First-principles data

compound; symmetry; functional; λ_dip (reflectance) [nm]; reflectance at the dip [%]
Au4BiSb; F-43m, cubic; r2SCAN meta-GGA; 610; 50
Zr4AgAu3; P4mm, tetragonal; r2SCAN meta-GGA; 700; 48
Ti2Pd3Au2; C2/m, monoclinic; r2SCAN meta-GGA; 480; 51
ordered W0.5Mo0.5Ni; Pm, monoclinic; r2SCAN meta-GGA; 430; 57